Computed values

Compound	Space group	System	Theory	Remark	Result
indium gallium aluminum nitride In3GaAl3N7	R3m	C replacing N (C_N) (site 3 of 7), site fraction 1/21	SOGGA	doubtful: the moment doesn't fit the electron count, so bands are partly filled on this k-mesh	net spin moment of the cell 0.505 μB; largest spin moment on one atom 0.070 μB
6H-silicon carbide	P6_3mc	Mg replacing Si (Mg_Si) (site 3 of 3), site fraction 1/24	DFT-LDA	doubtful: the moment doesn't fit the electron count, so bands are partly filled on this k-mesh	net spin moment of the cell 0.621 μB; largest spin moment on one atom 0.069 μB
NaBC	P-6m2	Ge replacing B (Ge_B), site fraction 1/12	AM05	doubtful	net spin moment of the cell 0.095 μB; largest spin moment on one atom 0.002 μB
yttrium copper sulfide YCuS2	P2_1/c	Zr replacing Y (Zr_Y), site fraction 1/8	DFT (PBEsol)	doubtful: the moment doesn't fit the electron count, so bands are partly filled on this k-mesh	net spin moment of the cell 0.888 μB; largest spin moment on one atom 0.323 μB
Cd3ZnS3Te	P3m1	Au substituting for Zn, 1 in 4	TASK	doubtful: the moment doesn't fit the electron count, so bands are partly filled on this k-mesh	net spin moment of the cell 0.556 μB; largest spin moment on one atom 0.079 μB
germanium disulfide (GeS2)	Fdd2	Br replacing S (Br_S) (site 1 of 3), site fraction 1/24	r2SCAN meta-GGA	-	net spin moment of the cell 1 μB; largest spin moment on one atom 0.221 μB
InLaOSe2	Aem2	neutral La monovacancy (V_La), 30-atom simulation cell	r2SCAN+D4	doubtful: the moment doesn't fit the electron count, so bands are partly filled on this k-mesh	net spin moment of the cell 0.863 μB; largest spin moment on one atom 0.122 μB
Sn2Hf2S5Se3	P3m1	As replacing S (As_S) (site 4 of 5), site fraction 1/15	r2SCAN+D3(BJ)-ATM	doubtful: the moment doesn't fit the electron count, so bands are partly filled on this k-mesh	net spin moment of the cell 0.751 μB; largest spin moment on one atom 0.126 μB
monoclinic zinc tungstate	-	Ge replacing W (Ge_W), site fraction 1/4	r2SCAN+rVV10	-	net spin moment of the cell 2 μB; largest spin moment on one atom 0.737 μB
bismuth oxyselenide (Bi2O2Se)	I4/mmm	Cd replacing Bi (Cd_Bi), site fraction 1/10	r2SCAN+D4	doubtful	net spin moment of the cell 1 μB
barium calcium manganese telluride BaCaMnTe3	Cmcm	neutral Ca-on-Ba antisite defect (Ca_Ba), 36-atom simulation cell	r2SCAN+rVV10	not the ground state	net spin moment of the cell 30 μB; largest spin moment on one atom 4.459 μB
In2Si2O7	C2/m	Fe substituting for Si, 1 in 8	DFT (PBEsol)	-	net spin moment of the cell 4 μB; largest spin moment on one atom 2.815 μB
calcium nitride chloride (Ca2NCl)	P6_3/mmc	neutral Cl monovacancy (V_Cl), 32-atom simulation cell	r2SCAN meta-GGA	-	net spin moment of the cell 1 μB; largest spin moment on one atom 0.017 μB
potassium manganese chloride (KMnCl3)	P2_1/m	neutral Mn self-interstitial (Mn_i), 30-atom simulation cell	r2SCAN+rVV10	not the ground state	net spin moment of the cell 33 μB; largest spin moment on one atom 4.454 μB
plutonium oxide PuO	R-3m	neutral Pu monovacancy (V_Pu), 28-atom simulation cell	r2SCAN meta-GGA	-	net spin moment of the cell 7.396 μB; largest spin moment on one atom 4.593 μB
Rb2Co2NiS4	Fmmm	neutral Ni-on-Co antisite, 36-atom cell	r2SCAN+rVV10	-	net spin moment of the cell 7 μB; largest spin moment on one atom 1.053 μB
MnY2AsO8	I-4m2	neutral O monovacancy (V_O) (next to 1 Mn), 36-atom simulation cell	r2SCAN-L	-	net spin moment of the cell 8 μB; largest spin moment on one atom 3.318 μB
monoclinic AgCNS	-	Bi replacing S (Bi_S), site fraction 1/8	vdW-DF2	-	net spin moment of the cell 1 μB; largest spin moment on one atom 0.257 μB
titanium tin sulfide TiSn3S8	P3m1	P replacing S (P_S) (site 6 of 8), site fraction 1/24	r2SCAN+D3(BJ)-ATM	doubtful: the moment doesn't fit the electron count, so bands are partly filled on this k-mesh	net spin moment of the cell 0.760 μB; largest spin moment on one atom 0.249 μB
Li5NBr2	Immm	neutral N-on-Br antisite defect (N_Br), 40-atom simulation cell	DFT-LDA	-	net spin moment of the cell 2 μB; largest spin moment on one atom 0.517 μB
MnAg2GeS4	I-4	P replacing S (P_S), site fraction 1/16	r2SCAN meta-GGA	-	net spin moment of the cell 1 μB; largest spin moment on one atom 4.300 μB
Hg7Se2Te5	P1	vanadium replacing Hg (site 5 of 7), site fraction 1/14	DFT-LDA	doubtful: the moment doesn't fit the electron count, so bands are partly filled on this k-mesh	net spin moment of the cell 2.865 μB; largest spin moment on one atom 2.825 μB
lanthanum zirconium niobium oxide LaZr2NbO8	I-4	neutral Li at an interstitial site (Li_i), 24-atom simulation cell	DFT (PBEsol)	-	net spin moment of the cell 1 μB; largest spin moment on one atom 0.254 μB
InCdPS	R3m	Au replacing Cd (Au_Cd), site fraction 1/7	revTPSS	doubtful	net spin moment of the cell 0.002 μB; largest spin moment on one atom 0.000 μB